Calculated properties

hafnium tantalum carbide HfTa5C6 (C2/m, #12), dilute Nd impurity; r2SCAN meta-GGA; Hf-site substitutional solution enthalpy of Nd: 1.30 eV; solution energy of Nd on the Hf site at saturation: 1.95 eV; volume change per Nd atom substituting for Hf: 9.2 Å^3